Computed values

Al3Pt2 (space group P-3m1, no. 164), Pt_i defect, in an open site, not as a dumbbell, lowest such form found by r²SCAN + dilute-defect thermodynamics (remark: not checked against measurements) -> apparent defect formation energy at 300 °C, stoichiometric composition 1.48 eV, apparent defect formation energy at 300 °C, 0.2 at.% excess Al 2.59 eV, apparent defect formation energy at 300 °C, 0.2 at.% excess Pt 0.00 eV
vanadium disilicide (space group P6_222, no. 180), Vac_V defect by r²SCAN + dilute-defect thermodynamics (remark: this method missed its lab check on diffusion in compounds) -> apparent defect formation energy at 300 °C, stoichiometric composition 2.09 eV, apparent defect formation energy at 300 °C, 0.2 at.% excess Si 0.00 eV, apparent defect formation energy at 300 °C, 0.2 at.% excess V 3.47 eV
vanadium trialuminide (space group I4/mmm, no. 139), vanadium-on-Al antisite defect, site of multiplicity 2 and symmetry 4/mmm, D022 structure by r²SCAN + dilute-defect thermodynamics (remark: not checked against measurements; uses lower magnetic states in which it wasn't relaxed) -> apparent defect formation energy at 300 °C, stoichiometric composition 1.36 eV, apparent defect formation energy at 300 °C, 0.2 at.% excess Al 3.18 eV, apparent defect formation energy at 300 °C, 0.2 at.% excess V 0.00 eV
pentatungsten trisilicide (space group I4/mcm, no. 140), W_Si defect, site of multiplicity 4 and symmetry 422 by r²SCAN + dilute-defect thermodynamics (remark: not checked against measurements) -> apparent defect formation energy at 300 °C, stoichiometric composition 1.55 eV, apparent defect formation energy at 300 °C, 0.2 at.% excess Si 2.88 eV, apparent defect formation energy at 300 °C, 0.2 at.% excess W 1.05 eV
rhodium monosilicide (space group Pnma, no. 62), V_Si defect by r²SCAN + dilute-defect thermodynamics (remark: this method missed its lab check on diffusion in compounds) -> apparent defect formation energy at 300 °C, stoichiometric composition 2.16 eV, apparent defect formation energy at 300 °C, 0.2 at.% excess Rh 0.54 eV, apparent defect formation energy at 300 °C, 0.2 at.% excess Si 3.65 eV
trimolybdenum silicide (space group Pm-3n, no. 223), Mo_Si–Si_i complex, lowest such form found by RPBE + dilute-defect thermodynamics (remark: not checked against measurements) -> apparent defect formation energy at 300 °C, stoichiometric composition 6.96 eV, apparent defect formation energy at 300 °C, 0.2 at.% excess Mo 6.53 eV, apparent defect formation energy at 300 °C, 0.2 at.% excess Si 7.39 eV
Al3Cu2 (space group P-3m1, no. 164), Cu_i defect, in an open site, not as a dumbbell, lowest such form found by PBEsol + dilute-defect thermodynamics (remark: not checked against measurements) -> apparent defect formation energy at 300 °C, stoichiometric composition 0.35 eV, apparent defect formation energy at 300 °C, 0.2 at.% excess Al 0.39 eV, apparent defect formation energy at 300 °C, 0.2 at.% excess Cu 0.32 eV
ruthenium monosilicide (space group Pm-3m, no. 221), Si_i defect, in an open site, not as a dumbbell, lowest such form found by r²SCAN + dilute-defect thermodynamics (remark: not checked against measurements) -> apparent defect formation energy at 300 °C, stoichiometric composition 6.29 eV, apparent defect formation energy at 300 °C, 0.2 at.% excess Ru 6.73 eV, apparent defect formation energy at 300 °C, 0.2 at.% excess Si 5.84 eV
dihafnium silicide (space group I4/mcm, no. 140), Hf_Si defect by RPBE + dilute-defect thermodynamics (remark: not checked against measurements) -> apparent defect formation energy at 300 °C, stoichiometric composition 3.61 eV, apparent defect formation energy at 300 °C, 0.2 at.% excess Hf -0.01 eV, apparent defect formation energy at 300 °C, 0.2 at.% excess Si 6.06 eV
AlPt (space group P2_13, no. 198), Pt_i defect, in an open site, not as a dumbbell, lowest such form found by r²SCAN + dilute-defect thermodynamics (remark: not checked against measurements) -> apparent defect formation energy at 300 °C, stoichiometric composition 4.14 eV, apparent defect formation energy at 300 °C, 0.2 at.% excess Al 5.35 eV, apparent defect formation energy at 300 °C, 0.2 at.% excess Pt 3.36 eV
Al8Mo3 (space group C2/m), Mo vacancy, site of multiplicity 4 and symmetry m, cell with β = 101° by RPBE + dilute-defect thermodynamics (remark: the same calculation in r2SCAN missed its lab check on diffusion in compounds) -> apparent defect formation energy at 300 °C, stoichiometric composition 1.94 eV, apparent defect formation energy at 300 °C, 0.2 at.% excess Al 0.57 eV, apparent defect formation energy at 300 °C, 0.2 at.% excess Mo 3.10 eV
Rh2Si (space group Pnma, no. 62), Rh_i defect, Rh-Rh dumbbell on Rh's site, oriented about ⟨010⟩ by r²SCAN + dilute-defect thermodynamics (remark: not checked against measurements) -> apparent defect formation energy at 300 °C, stoichiometric composition 4.18 eV, apparent defect formation energy at 300 °C, 0.2 at.% excess Rh 3.71 eV, apparent defect formation energy at 300 °C, 0.2 at.% excess Si 5.09 eV